HfTi2V6Mn3 (Immm)
functional: HSEsol
computed electronic band gap: 0.00 eV

Ca3BAsO3 (P63/mmc)
functional: r2SCAN+D4
computed electronic band gap: 2.90 eV

ilmenite-type NaMnCl₃, ε_biax = +3% in the (11-20) plane
functional: HSE06
computed electronic band gap: 5.05 eV

cubic HfFeIrIn (No. 216), ε_biax = -2.4% in the (110) plane
functional: OFR2
computed electronic band gap: 0.00 eV

orthorhombic tridymite (SiO₂) (No. 20), ε_biax = +1% in the (001) plane
functional: DD-RSH-CAM
computed electronic band gap: 10.99 eV
measured: unstrained SiO2 (amorphous, fused silica): band gap 9.0 eV (298 K)

Ta4RhCu (Cmmm)
functional: HSE03+SOC
computed electronic band gap: 0.00 eV

MgCdS2 (R3m), +0.5% uniaxial strain along [0001]
functional: GW (G0W0@HSE06)
computed electronic band gap: 3.53 eV

α-B (R-3m)
functional: MGGAC
computed electronic band gap: 2.01 eV
measured: B (phase not stated): band gap 1.5 eV (300 K)

orthorhombic Cd₂ZnSTe₂ (No. 44)
functional: GW (G0W0@HSE06)
computed electronic band gap: 1.69 eV

monoclinic CuGe₂Sb₃ (No. 8)
functional: HSE06
computed electronic band gap: 0.00 eV

orthorhombic HgF₂ (No. 62), uniaxial strain ∥ [100]: +3%
functional: DD-r2SCANH
computed electronic band gap: 3.97 eV

trigonal Mg₂CdZn₃O₆ (No. 156), (10-10) plane strained biaxially by +1.6%, remaining dimensions unchanged
functional: DD-r2SCANH
computed electronic band gap: 3.76 eV

rhombohedral NaH₃N₃C₃O₃Cl (No. 160), (0001) plane strained biaxially by -2.25%, remaining dimensions unchanged
functional: evGW@r2SCAN
remark: doubtful: the step to a band edge, which was taken from another method's bands, may not hold here
computed electronic band gap: 9.47 eV

orthorhombic TaSi (No. 62)
functional: HSEsol+SOC
computed electronic band gap: 0.00 eV

Sr3Sc2Li2O5Se2 (I4/mmm)
functional: HSE06
computed electronic band gap: 4.21 eV

wurtzite GaN
functional: r²SCAN
computed electronic band gap: 2.35 eV
measured: band gap 3.4 eV (wurtzite, at Γ)